Simulation summary

- monoclinic SrBiO3: DD-r2SCANH with spin-orbit coupling offset of the lowest direct gap above the band gap computed with DD-r²SCANH 0.80 eV
- tetragonal V4Mo3Tc in I4/mmm, No. 139: DFT (r2SCAN) theoretical density 8.68 g/cc, E_hull (compound itself excluded from the hull) 11 meV atom⁻¹, crystal binding energy relative to isolated atoms 5.45 eV/atom, total density of states (TDOS) at EF 0.54 per eV per atom
- orthorhombic KBaLaSiO5 in Ima2, No. 46: an estimate of Ce³⁺'s light (r2SCAN+U ΔSCF and a learned potential's force constants) estimated Ce³⁺ Stokes shift 0.55 eV, predicted full width at half maximum of each of the two Ce³⁺ emission sub-bands at 300 K 298 meV
- Mg2HfTi2CN4 in R3m: DFT (r2SCAN) V/N 10.4 A^3/atom
- Cr3RuO6 in C2: DFT (r2SCAN) formation energy -2.05 eV/atom
- tetragonal ScTa4C4(001) surface in I4/m, No. 87: the study of adsorption in HSE06 (starting from r2SCAN's structures) oxygen adsorption energy calculated with the HSE06 hybrid functional -1.82 eV
- monoclinic Pt2FeGa in P21, No. 4: DFT (r2SCAN) magnetization M 0.00 μ_B/atom
- tetragonal SrSO4 in I41/a, No. 88: DFT (r2SCAN) magnetization M 0.00 μ_B/atom
- Zn2InPN4 in Pmn21: hybrid DFT (HSE06) calculated direct band gap 2.85 eV, theoretical density 6.00 g/cc, E_hull (compound itself excluded from the hull) -4 meV atom⁻¹
- tetragonal Pd9Se in P4/nmm, No. 129: r2SCAN+rVV10 theoretical density 10.86 g/cc, E_hull (compound itself excluded from the hull) 31 meV atom⁻¹, crystal binding energy relative to isolated atoms 4.33 eV/atom, total density of states (TDOS) at EF 1.26 per eV per atom
- cubic Ni2ZnGa(110) surface in Fm-3m, No. 225, slab: large: RPBE RPBE-calculated hydrogen adsorption energy ΔE_H* -0.31 eV, CH3 adsorption energy (RPBE) 1.20 eV, RPBE adsorption energy of H relative to that of CH3 -1.52 eV
- orthorhombic V2TeO7 in P212121, No. 19: derived from HSE06, and from the study of self-trapping (r2SCAN, with the carrier's self-interaction removed), with any spin-orbit correction calculated band gap (including any spin-orbit correction) minus the self-trapped hole level depth 1.15 eV